Computed values

CsMgSbBr6 (No. 149) | GGA-PBEsol | volume per atom: 39 Å³ per atom
CsKH2 (R3m) | GGA-PBEsol | wavenumber of the lowest-lying optical phonon at the Brillouin zone centre (negative if imaginary): 57.67 1/cm | ⟨ε_∞⟩: 3.176 | static refractive index n(0) averaged over directions: 1.782 | birefringence (n_e − n_o): 0.034